DFT results

compound & symmetry & system & method & cell volume per atom [Å3/atom] \\
\hline
MgHgZn₂Te₄ & Amm2, no. 38 & -1% biaxial strain parallel to (010) & r2SCAN & 31.1 \\
WNb₅Al₂ & P4̄m2, no. 115 & - & r2SCAN & 17.0 \\